DFT results

Task: estimate the r2SCAN meta-GGA result for the recoil ejection of F from the surface of initially bare Al(100), then modified (added F: 9.4 per nm²) (kick along the outward normal to the F atom, which has 1 F-Al bond to the surface and is outermost, 1.27 nm² cell at 0 K).
Answer: length of its F-Al bond to the surface (before the kick) 1.64 Å, Bader charge of the kicked F (before the kick) -0.83 e and mean Bader charge of the Al bonded to it (before the kick) 2.54 e